Within DFT-r2SCAN, a defect pair of gallium-site silicon and gallium-site scandium (Si_Ga–Sc_Ga) in GaN (gallium nitride) (charge +1, C1 symmetry, local vibrational mode: the 2nd highest of 7, mainly a stretch of N-Si) is found to have a change in harmonic wavenumber when the defect's silicon-28 atom is replaced by silicon-30 of -5.5 1/cm and a ν_harm(¹⁵N) − ν_harm(¹⁴N) for substitution of one N at a distance of 1.77 Å from the defect Si of -13.5 1/cm.